First-principles data

r2SCAN ΔSCF on r2SCAN+rVV10 geometries predicts that an I atom (bonded to Hf) of intact adsorbed HfI4 on Mo(110) with half a monolayer of O adsorbed at three-fold hollows in a (2×1) pattern (coverage 0.89 per nm²) (remark: not checked against measurements) has an initial-state part of the I 3d5/2 shift (relative to I bonded to Hf in gaseous HfI4, after adding the adsorbate-free surface's work function) of -0.36 eV.